{"compound": "Zr₅HfN₅", "space_group": "C2/m", "method": "GGA-PBEsol", "formation energy [eV/atom]": -1.8}
{"compound": "Sr3PbV12O32", "space_group": "C2/m", "method": "r2SCAN+U", "formation energy [eV/atom]": -2.5}